With ωB97M-V//ωB97X-D3(BJ), we obtain for the vapor-phase conversion of Ru(CH2CHCH2)2 into Ru(CH2CHCH2)2(C2H5)I via CH3CH2I oxidative addition (remark: this method missed its lab check on transition metals' reaction enthalpies; the path may end in a higher isomer of the product) a ΔH_rxn at 298 K of -153.9 kJ mol⁻¹, a molar Gibbs energy change on reaction at 100 °C and a pressure of 1 bar of -78.7 kJ mol⁻¹, a molar Gibbs energy change on reaction at 200 °C and a pressure of 1 bar of -58.5 kJ mol⁻¹, a molar Gibbs energy change on reaction at 300 °C and a pressure of 1 bar of -38.4 kJ mol⁻¹ and a molar Gibbs energy change on reaction at 400 °C and a pressure of 1 bar of -18.5 kJ mol⁻¹.
Calculations on the insertion RhCl3(g) + GeH2(g) → Rh(GeH2Cl)Cl2(g) with CCSD(T)//ωB97X-D3(BJ) (remark: the same calculation in ωB97M-V missed its lab check on transition metals' reaction enthalpies; a ground state's spin is unsure; a large T1 diagnostic) yield a ΔH_rxn at 298 K of -328.0 kJ mol⁻¹.
With PW6B95-D3(BJ)//ωB97X-D3(BJ), we obtain for the abstraction reaction F + Rh(Me-amd)(CO)2 → HF + Rh(CH3NC(CH3)NCH2)(CO)2 (gas phase) (Me-amd: N,N'-dimethylacetamidinate) (remark: the same calculation in ωB97M-V missed its lab check on transition metals' reaction enthalpies) a ΔH_rxn at 298 K of -209.1 kJ mol⁻¹.
With r2SCAN-D4//ωB97X-D3(BJ), we obtain for the gas-phase abstraction Hf(N(CH3)2)4 + CH3 → Hf(CH3NCH2)(N(CH3)2)3 + CH4 (remark: the same calculation in ωB97M-V missed its lab check on transition metals' reaction enthalpies) a ΔH_rxn at 298 K of -65.2 kJ mol⁻¹.
With CCSD(T)//ωB97X-D3(BJ), we obtain for the gas-phase ligand exchange Ti(C2H5)F3 + Zn(C2H5)2 → Ti(C2H5)2F2 + Zn(C2H5)F (remark: not checked against measurements) a ΔH_rxn at 298 K of 93.1 kJ mol⁻¹.
With PW6B95-D3(BJ)//ωB97X-D3(BJ), we obtain for the gas-phase abstraction Cu(dmap)_2 + CH3 → Cu(CH3N(CH3)CHCH(CH3)O)(dmap) + CH4, dmap = 1-dimethylamino-2-propoxide (dmap: 1-dimethylamino-2-propoxide) (remark: the same calculation in ωB97M-V missed its lab check on transition metals' reaction enthalpies) a ΔH_rxn at 298 K of -97.2 kJ mol⁻¹.
With ωB97M-V//ωB97X-D3(BJ), we obtain for Sn(CH3)3(NH2) + NH3 → Sn(CH3)2(NH2)2 + CH4 (gas-phase protonolysis) a ΔH_rxn at 298 K of -25.2 kJ mol⁻¹, a molar Gibbs energy change on reaction at 100 °C and a pressure of 1 bar of -19.6 kJ mol⁻¹, a molar Gibbs energy change on reaction at 200 °C and a pressure of 1 bar of -18.2 kJ mol⁻¹, a molar Gibbs energy change on reaction at 300 °C and a pressure of 1 bar of -16.8 kJ mol⁻¹ and a molar Gibbs energy change on reaction at 400 °C and a pressure of 1 bar of -15.4 kJ mol⁻¹.
With PW6B95-D3(BJ)//ωB97X-D3(BJ), we obtain for SiCl(CH3)2(OCH3) + CH3OH → SiCl(CH3)(OCH3)2 + CH4 (gas-phase protonolysis) a ΔH_rxn at 298 K of -115.6 kJ mol⁻¹.
With CCSD(T)//ωB97X-D3(BJ), we obtain for the gas-phase protonolysis Al(CH3CH(CH3)O)(CH3)2 + CH3OH → Al(CH3CH(CH3)O)(CH3O)(CH3) + CH4 a ΔH_rxn at 298 K of -139.1 kJ mol⁻¹.
Calculations on the gas-phase ligand exchange Al(CH3)2Cl + BBr3 → Al(CH3)BrCl + BBr2CH3 with r2SCAN-D4//ωB97X-D3(BJ) (remark: not checked against measurements) yield a ΔH_rxn at 298 K of -106.3 kJ mol⁻¹.
With PBE0-D3(BJ)//ωB97X-D3(BJ), we obtain for Hf(CH3)3F + Al(CH3)3 → Hf(CH3)4 + Al(CH3)2F (gas-phase ligand exchange) (remark: not checked against measurements) a ΔH_rxn at 298 K of 39.8 kJ mol⁻¹.
With PW6B95-D3(BJ)//ωB97X-D3(BJ), we obtain for Hf(CH3)Cl3 + Al(CH3)3 → Hf(CH3)2Cl2 + Al(CH3)2Cl (gas-phase ligand exchange) (remark: not checked against measurements) a ΔH_rxn at 298 K of 25.3 kJ mol⁻¹.
Calculations on the gas-phase ligand exchange Pt(CH3)2(cod) + AlI3 → Pt(CH3)(cod)I + Al(CH3)I2 (cod: 1,5-cyclooctadiene) with r2SCAN-D4//ωB97X-D3(BJ) (remark: not checked against measurements) yield a ΔH_rxn at 298 K of -19.7 kJ mol⁻¹.
With CCSD(T)//ωB97X-D3(BJ), we obtain for the gas-phase protolysis GeH(NH2)3 + NH3 → Ge(NH2)4 + H2 a ΔH_rxn at 298 K of -21.5 kJ mol⁻¹.
With CCSD(T)//ωB97X-D3(BJ), we obtain for W(CH3)Cl4 + Al(CH3)3 → W(CH3)2Cl3 + Al(CH3)2Cl (gas-phase ligand exchange) (remark: not checked against measurements; strong spin-orbit coupling is left out) a ΔH_rxn at 298 K of -75.3 kJ mol⁻¹.
With PW6B95-D3(BJ)//ωB97X-D3(BJ), we obtain for the gas-phase abstraction Mo((CH3)3CN)2Cl2 + H → Mo((CH3)3CN)2Cl + HCl (remark: the same calculation in ωB97M-V missed its lab check on transition metals' reaction enthalpies) a ΔH_rxn at 298 K of -18.6 kJ mol⁻¹.